Computed values

orthorhombic V₁₂PtGa₃ (space group No. 47) | DFT-r2SCAN | net spin moment: 0.00 μB/atom
monoclinic Ca₂TaWO₆ (space group No. 11) | r²SCAN+U shifted to the HSE06 gap | zero-frequency electronic refractive index: 2.37 | high-frequency dielectric constant: 5.63 | RI at 589 nm: 2.70 | long-wavelength refractive-index anisotropy: 0.226 | birefringence (λ = 589 nm): 0.391 | direct absorption edge (α = 1 μm⁻¹): 1.81 eV
trigonal BiPoI (space group No. 156) | r²SCAN+rVV10 | principal EFG component Vzz at the Bi site: 5.42 ×10²¹ V/m² | asymmetry parameter η of the Bi EFG tensor: 0.00 | modulus of the bismuth nuclear quadrupole coupling e²Qq/h: 55.3 MHz | highest nuclear quadrupole resonance frequency of bismuth: 9.21 MHz | principal EFG component Vzz at the Po site: -0.81 ×10²¹ V/m² | asymmetry parameter η of the Po EFG tensor: 0.00
TbDy(PO4)2 (space group I-4m2) | DFT-r2SCAN | V/N: 12.0 Å^3/atom
trigonal Cs₃Li₂NpBr₉ (space group No. 164) | r²SCAN+rVV10 | effective mass of holes in the a–b plane: 1.8 mₑ
rhombohedral FeNi₂Al₄ (space group No. 166) | DFT-r2SCAN | formation energy per atom: -0.51 eV atom⁻¹
orthorhombic Sr₂RhIrIn₄ (space group No. 38) | DFT-r2SCAN | elastic stiffness constant C44: 28.3 GPa | elastic stiffness constant C55: 31.8 GPa | elastic stiffness constant C66: 56.5 GPa
monoclinic Fr₂RbBiCl₆ (space group No. 14) | r²SCAN+rVV10 | barycentre of the filled part of the Cl 3p band referenced to the valence band edge Ev: -1.37 eV
orthorhombic LiCuPuSe₃ (space group No. 63) | DFT-r2SCAN | electron occupation of the 3d subshell per copper atom: 9.6 | barycentre of the filled part of the Cu 3d band referenced to the valence band edge Ev: -2.25 eV | electron occupation of the 6d subshell per plutonium atom: 2.5 | electron occupation of the 5f subshell per plutonium atom: 5.1 | barycentre of the filled part of the Pu 5f band referenced to the valence band edge Ev: -1.38 eV | electron occupation of the 4p subshell per selenium atom: 4.6
monoclinic La₂NiAu₂ (space group No. 12) | DFT-r2SCAN | V/N: 24.2 Å^3/atom
trigonal Ba₃Lu₂IrO₉ (space group No. 164) | DFT-r2SCAN | mean Bader atomic volume of barium: 22.8 Å^3 | mean Bader atomic volume of lutetium: 11.3 Å^3 | mean Bader atomic volume of iridium: 10.4 Å^3 | mean Bader atomic volume of oxygen: 13.5 Å^3
C13H8AuN3S2 (space group C2) | r²SCAN+rVV10 | electron occupation of the 5d subshell per gold atom: 9.1 | barycentre of the filled part of the Au 5d band referenced to the valence band edge Ev: -4.39 eV | electron occupation of the 2p subshell per carbon atom: 2.7 | barycentre of the filled part of the C 2p band referenced to the valence band edge Ev: -4.92 eV | electron occupation of the 2p subshell per nitrogen atom: 3.7 | barycentre of the filled part of the N 2p band referenced to the valence band edge Ev: -4.19 eV
tetragonal NaTl₂TiF₆ (space group No. 139) | r²SCAN+U | formation energy per atom: -2.91 eV atom⁻¹
Zr3Au4Ga2 (space group C2/m) | DFT-r2SCAN | shortest Au–Ga bond length: 2.58 Å | shortest Zr–Au bond length: 2.98 Å | shortest Zr–Ga bond length: 2.99 Å
La3Ag3Sb4 (space group I-43d) | DFT-HSE06 | theoretical direct gap Eg^dir: 0.93 eV | theoretical E_gap with SO coupling: 0.67 eV | theoretical lowest direct bandgap including spin-orbit interaction: 0.81 eV
hexagonal Ca₂Mg₃Ag (space group No. 194) | DFT-r2SCAN | mean Bader atomic volume of calcium: 17.5 Å^3 | mean Bader atomic volume of magnesium: 23.0 Å^3 | mean Bader atomic volume of silver: 52.0 Å^3